Simulation summary

MgCd2Se3 (Cmc2_1, #36) by r2SCAN+rVV10 -> bulk modulus 53 GPa
ZrSn2O6 (P-31m, #162) by r²SCAN -> bulk modulus 202 GPa
SnGe2O6 (C2/c, #15) by r²SCAN -> bulk modulus 78 GPa
La4Sb3 (I-43d, #220) by PBEsol -> bulk modulus 61 GPa
PdGe7Te16 (I-4, #82) by r2SCAN+rVV10 -> bulk modulus 25 GPa
MoIr5 (Cmmm) by r²SCAN -> bulk modulus 361 GPa
Ti3TaAl2C2 (P3m1, #156) by r²SCAN -> bulk modulus 162 GPa
LiSb2Te4 (R-3m, #166) by r2SCAN+rVV10 -> bulk modulus 33 GPa
Zr3BiO (Cmcm, #63) by r²SCAN -> bulk modulus 120 GPa
Ru5Ir4 (I4/mmm, #139) by r²SCAN -> bulk modulus 357 GPa
Hf15Ge16Sb (Cm) by PBEsol -> bulk modulus 132 GPa
perovskite HoGaO3 by PBEsol -> bulk modulus 197 GPa
Ag8Cd4FeSn3Se12S4 (Cm, #8) by r2SCAN+rVV10 -> bulk modulus 55 GPa
Sc3SnO (P4/mbm, #127) by r2SCAN+rVV10 -> bulk modulus 105 GPa
KYMg17 (R3m, #160) by r²SCAN -> bulk modulus 35 GPa
FePd9Ga2 (P4/mmm, #123) by r²SCAN -> bulk modulus 179 GPa
Y2Zr2N3 (R-3m, #166) by r²SCAN -> bulk modulus 144 GPa
Tb2PdAl4Ge2 (I4/mmm, #139) by r²SCAN -> bulk modulus 96 GPa
Cu4Te5Se (Pmmn, #59) by r²SCAN -> bulk modulus 58 GPa
BaZnOS (Cmcm, #63) by r²SCAN -> bulk modulus 67 GPa
LaGeBi (Cmcm, #63) by r²SCAN -> bulk modulus 62 GPa
Sr3Ni4Ge4 (Immm, #71) by r²SCAN -> bulk modulus 80 GPa
beta-K2SO4-type Ba2SiO4 by r2SCAN+rVV10 -> bulk modulus 85 GPa
Ta3S2 (Aem2, #39) by r2SCAN+rVV10 -> bulk modulus 137 GPa